Within HSE06, RhAuAg4 (Pmmm) is found to have a bulk modulus B$_{0}$ of 110 GPa.

Within PBEsol+SOC, La$_{2}$RuRhGe$_{2}$ (P$\bar{4}$m2) is found to have an electronic density of states near the Fermi level (within about 0.2 eV) of 0.478 states/eV per atom.

Within N12, Na2BaSrAs2 (P-4m2) (remark: doubtful) is found to have a static dielectric constant ε$_{0}$ of 12.2.

NdSF (Cmme) was studied in PBEsol+U, where its highest spin moment of any atom equals 2.911 Bohr magnetons.

Within r2SCAN, hcp hafnium is found to have a ρλ figure of merit for basal-plane transport of 15.14 10⁻¹⁶ Ω m² and a ρλ along the c-axis of 12.36 10⁻¹⁶ Ω m².

Within rev-vdW-DF2, ordered BaSe$_{0.5}$Te$_{0.5}$ (P4/mmm) is found to have a ΔH$_{f}$ of -1.96 eV per atom.

Within vdW-DF3-opt2, SbAlO3 (R3m) is found to have a mean atomic volume of 11.4 A^3/atom.

Ta$_{5}$Ru (C2/m) was studied in PBEsol, where its Debye temperature from elastic constants equals 307.2 K.

Within PET-MAD-S 1.6 (machine-learned potential), ordered Cs$_{0.25}$Rb$_{0.5}$Li$_{0.25}$F (Imm2) is found to have a ΔH$_{f}$ of -2.86 eV per atom.

Within PET-OMat-S (machine-learned potential), δ-AuSn (P63/mmc) (-1.2% biaxial strain in the (0001) plane) is found to have an energy difference ΔE with respect to the unstrained lattice of 2.102 meV/atom and a mean in-plane normal stress in the tension-positive convention of -1.232 GPa.

Measurements on AuAl (monoclinic B31, P21/m) find a density of 10.7 g/cm³. AuAl (Pnma) was studied in r2SCAN, where its unit-cell edge length a equals 6.176 Å, its b lattice parameter equals 3.547 Å, its c equals 6.298 Å, its ρ$_{calc}$ equals 10.78 g cm⁻³ and its mean nearest-neighbour (NN) spacing equals 2.592 Å.

YAuGa (P6$_{3}$/mmc) was studied in r2SCAN (remark: without LO-TO splitting), where its top zone-centre optical mode equals 201 cm⁻¹.

PdAuSb$_{2}$ (P$\bar{3}$m1) was studied in HSE06, where its mean atomic volume equals 22.1 A^3/atom.

Within r2SCAN, HfIrCu (Cmcm) (remark: without LO-TO splitting) is found to have a top zone-centre optical mode of 232 cm⁻¹.

Ba$_{2}$Sc$_{2}$O$_{5}$ (P4/mmm) was studied in LAK, where its mean atomic volume equals 16.2 A^3/atom.

ScNi$_{2}$Si$_{2}$ (I4/mmm) (using the EuNi$_{2}$Si$_{2}$ cell parameters) was studied in LDA+U, where its electronic density of states near the Fermi level (within about 0.4 eV) equals 0.689 states/eV per atom.

Within r2SCAN, LiFeHf$_{2}$O$_{6}$ (R3) (remark: without LO-TO splitting) is found to have a top zone-centre optical mode of 712 cm⁻¹.

Within LDA, V2NAs (P63/mmc) is found to have an electronic density of states near the Fermi level (within about 0.2 eV) of 0.708 states/eV per atom.

ordered CsK$_{0.5}$Rb$_{0.5}$S (P$\bar{4}$m2) was studied in PBEsol+D3(BJ), where its mean atomic volume equals 37.4 A^3/atom.

Within PBEsol, TiNbMoAl (P4mm) is found to have a min. optical phonon freq. at Γ (imag. as negative) of 156.8 cm⁻¹.

Within HSE06, TiWO5 (Amm2) is found to have a ΔH$_{f}$ of -2.46 eV per atom.

NaBaBi (F$\bar{4}$3m) was studied in r2SCAN (remark: doubtful), where its hole effective mass m$_{h}$* harmonically averaged over directions equals 1.019 m_e.

Within PBEsol, ordered Sc$_{0.25}$Ga$_{0.25}$Al$_{0.5}$N (P$\bar{4}$2m) is found to have a mean atomic volume of 11.6 A^3/atom.

Ti2Pd2GeSi (R3m) was studied in B3LYP, where its mean atomic volume equals 17.4 A^3/atom.

Within optB86b-vdW, TaCo2As2 (P-3m1) (on the lattice of TaCo2P2) is found to have an electronic density of states near the Fermi level (within about 0.2 eV) of 0.521 states/eV per atom.

LuAlBr2Cl4 (P1) was studied in HSE06+D3, where its ρ$_{calc}$ equals 3.704 g cm⁻³, its mean nearest-neighbour (NN) spacing equals 2.409 Å, its unit-cell edge length a equals 6.459 Å, its b lattice parameter equals 6.593 Å, its c equals 6.472 Å and its average distance from Cl to its 2 nearest neighbors equals 2.466 Å.

Within HSE06, Sc$_{2}$TiN (Immm) is found to have an electronic density of states near the Fermi level (within about 0.2 eV) of 0.442 states/eV per atom and an average Fermi velocity of 3.806 10⁵ m/s.

Within SevenNet-l3i5 (machine-learned potential), Zn$_{2}$LaAs$_{2}$ (P$\bar{3}$m1) is found to have a mean atomic volume of 22.5 A^3/atom.

In the lab, unstrained MgO (Fm-3m) shows a band gap of 7.8 eV (direct). Within GW (G0W0 from HSE06), periclase (magnesium oxide) (-1% axial strain in the [001] direction) is found to have a calculated E$_{g}$ (direct) of 8.241 eV.

Within r2SCAN, Pb$_{2}$CdSnTe$_{4}$ (P4mm) is found to have a mean atomic volume of 32.6 A^3/atom.

Within MACE-MPA-0+D3(BJ) (machine-learned potential), NaIrS$_{2}$ (R$\bar{3}$m) (remark: without LO-TO splitting) is found to have a top zone-centre optical mode of 324 cm⁻¹.

Within r²SCAN+D4, Rb$_{2}$LaBiS$_{4}$ (P2/m) is found to have an electron effective mass of 0.42 m_e.